Calculated properties

Within r2SCAN, V<sub>Sc</sub><sup>0</sup> in In<sub>2</sub>ScS<sub>4</sub> [Imma, No. 74] (28 atoms/cell) is found to have an avg. 1NN radial relaxation around the defect (+ outward, − inward) of 0.029 angstrom and a maximum displacement of a host atom from its unrelaxed position of 0.214 angstrom.

V<sub>Sb</sub><sup>0</sup> (site 1 of 2) in Sn<sub>2</sub>Sb<sub>2</sub>Te<sub>5</sub> [Cm, No. 8] (36 atoms/cell) was studied in PBEsol, where its avg. 1NN radial relaxation around the defect (+ outward, − inward) equals 0.036 angstrom and its maximum displacement of a host atom from its unrelaxed position equals 0.569 angstrom.

V<sub>Pt</sub><sup>0</sup> (site 3 of 4) in ordered PtSSe<sub>0.75</sub>Te<sub>0.25</sub> [Pm, No. 6] (24 atoms/cell) was studied in r2SCAN+D3(BJ), where its avg. 1NN radial relaxation around the defect (+ outward, − inward) equals -0.235 angstrom and its maximum displacement of a host atom from its unrelaxed position equals 1.930 angstrom.

V<sub>Se</sub><sup>0</sup> in CuTlSe [P4/nmm, No. 129] (24 atoms/cell) was studied in r2SCAN+rVV10, where its avg. 1NN radial relaxation around the defect (+ outward, − inward) equals -0.298 angstrom and its maximum displacement of a host atom from its unrelaxed position equals 0.416 angstrom.

V<sub>Cu</sub><sup>0</sup> (site 1 of 2) in Al<sub>3</sub>ZnCu<sub>4</sub> [Pmma, No. 51] (32 atoms/cell) was studied in r2SCAN, where its avg. 1NN radial relaxation around the defect (+ outward, − inward) equals -0.032 angstrom and its maximum displacement of a host atom from its unrelaxed position equals 0.186 angstrom.

V<sub>Rh</sub><sup>0</sup> (next to 10 Pt and 2 Rh) in Pt<sub>5</sub>Rh<sub>3</sub> [I4/mmm, No. 139] (32 atoms/cell) was studied in r2SCAN, where its avg. 1NN radial relaxation around the defect (+ outward, − inward) equals -0.042 angstrom and its maximum displacement of a host atom from its unrelaxed position equals 0.057 angstrom.

Within r2SCAN, Y<sub>Ba</sub><sup>0</sup> (site 1 of 2) in YBa<sub>3</sub>Sb<sub>2</sub>O<sub>9</sub> [P-3m1, No. 164] (30 atoms/cell) (remark: doubtful: the cell's symmetry or starting geometry may have kept it from a lower structure) is found to have an avg. 1NN radial relaxation around the defect (+ outward, − inward) of -0.139 angstrom and a maximum displacement of a host atom from its unrelaxed position of 0.283 angstrom.

V<sub>C</sub><sup>0</sup> (next to 4 Al) in Ta<sub>2</sub>Al<sub>4</sub>C<sub>5</sub> [C2/m, No. 12] (33 atoms/cell) was studied in r2SCAN, where its avg. 1NN radial relaxation around the defect (+ outward, − inward) equals -0.010 angstrom and its maximum displacement of a host atom from its unrelaxed position equals 0.454 angstrom.

Within r2SCAN, a neutral Pd vacancy (site 2 of 5) in MgSc3Pd12 [P4/mmm] (32-atom cell) is found to have an avg. 1NN radial relaxation around the defect (+ outward, − inward) of -0.028 angstrom and a maximum displacement of a host atom from its unrelaxed position of 0.044 angstrom.

Within r2SCAN, V<sub>Pd</sub><sup>0</sup> (4-fold site) in Pd<sub>3</sub>PtSr<sub>2</sub>Si<sub>4</sub> [C222, No. 21] (30 atoms/cell) is found to have an avg. 1NN radial relaxation around the defect (+ outward, − inward) of -0.031 angstrom and a maximum displacement of a host atom from its unrelaxed position of 0.123 angstrom.

S<sub>Se</sub><sup>0</sup> (site 2 of 4) in ordered PbS<sub>0.125</sub>Se<sub>0.875</sub> [Pmmm, No. 47] (32 atoms/cell) was studied in r2SCAN, where its avg. 1NN radial relaxation around the defect (+ outward, − inward) equals -0.051 angstrom and its maximum displacement of a host atom from its unrelaxed position equals 0.067 angstrom.

Within r2SCAN, V<sub>Ga</sub><sup>0</sup> (site 3 of 3) in Ga<sub>6</sub>Fe<sub>6</sub>Hf [Immm, No. 71] (26 atoms/cell) is found to have an avg. 1NN radial relaxation around the defect (+ outward, − inward) of -0.050 angstrom and a maximum displacement of a host atom from its unrelaxed position of 0.096 angstrom.

Ga<sub>S</sub><sup>0</sup> in GaCu<sub>2</sub>BaS<sub>4</sub> [I-42m, No. 121] (32 atoms/cell) was studied in r2SCAN, where its avg. 1NN radial relaxation around the defect (+ outward, − inward) equals 0.153 angstrom and its maximum displacement of a host atom from its unrelaxed position equals 0.295 angstrom.

Within PBEsol, a neutral Mn-on-As antisite in CsMnAs [P4/nmm] (24-atom cell) is found to have an avg. 1NN radial relaxation around the defect (+ outward, − inward) of 0.188 angstrom and a maximum displacement of a host atom from its unrelaxed position of 0.318 angstrom.

Within r2SCAN, V<sub>Y</sub><sup>0</sup> in AlGaAu<sub>2</sub>Y [P4/nmm, No. 129] (30 atoms/cell) is found to have an avg. 1NN radial relaxation around the defect (+ outward, − inward) of 0.002 angstrom and a maximum displacement of a host atom from its unrelaxed position of 0.092 angstrom.

Within rev-vdW-DF2, V<sub>As</sub><sup>0</sup> (site 3 of 4) in Te<sub>3</sub>As<sub>4</sub> [C2/m, No. 12] (42 atoms/cell) is found to have an avg. 1NN radial relaxation around the defect (+ outward, − inward) of 0.092 angstrom and a maximum displacement of a host atom from its unrelaxed position of 0.154 angstrom.